DFT results

## Ba₂CuMnAl₂F₁₄ [C2/c]
r²SCAN+U results
number of electrons in occupied 5p states per Ba atom: 5.9
VBM-referenced center of mass of the occupied Ba 5p partial DOS: -10.66 eV
number of electrons in occupied 3d states per Cu atom: 9.1
VBM-referenced center of mass of the occupied Cu 3d partial DOS: -1.80 eV
number of electrons in occupied 3d states per Mn atom: 5.1
VBM-referenced center of mass of the occupied Mn 3d partial DOS: -1.76 eV

## Sr₃Ni₂As₃ [Cmcm]
r2SCAN meta-GGA results
unscreened Drude plasma energy: 1.78 eV
minimum unscreened plasma energy over polarizations: 0.69 eV
position of the lowest plasmon resonance: 13.59 eV
solar-weighted absorptance of an optically thick sample: 59 %
visible transmittance T_vis at a film thickness of 10 nm: 38 %
width of the hyperbolic region: 0.26 eV

## C14H16FeN2O6 [P21/c]
r²SCAN+rVV10 results
in-plane electron effective mass: 13 m₀
electron DOS effective mass: 4.7 m₀
conduction band effective density of states N_c at 300 K: 2.6e+20 cm⁻³
spacing of the two lowest conduction bands in the spin channel of the CBM: 0.00 eV
energy of the opposite-spin conduction band minimum above the CBM: 0.17 eV
effective mass of holes: 8.3 m₀

## PaHBr₂ [P6₃/mmc]
r²SCAN+rVV10 results
free-carrier plasma frequency: 0.30 eV
square root of the mean-square Fermi velocity: 1.36 ×10⁵ m/s
λ × ρ_0: 814 ×10⁻¹⁶ Ω m²
minimum plasma frequency: 0.01 eV
highest plasma frequency ω_p in any direction: 0.37 eV
ρ_0λ along the best axis: 543 ×10⁻¹⁶ Ω m²